DFT results

1. Pt2Pd4GeSi2 in Amm2, +1.6% strain along [001], no Poisson relaxation: DFT-r2SCAN DOS within ~0.2 eV of EF 0.201 states/eV per atom
2. TaWN2 in Pmm2, +1.5% biaxial strain in the (100) plane: DFT-r2SCAN DOS within ~0.2 eV of EF 0.399 states/eV per atom, average Fermi velocity 4.950 10⁵ m/s
3. silver(I,III) oxide (AgO) in P4_2/mmc: DFT (LDA) DOS within ~0.2 eV of EF 0.440 states/eV per atom, average Fermi velocity 3.605 10⁵ m/s
4. PtPdSi2 in Pmc2_1: DFT-PBEsol DOS within ~0.2 eV of EF 0.259 states/eV per atom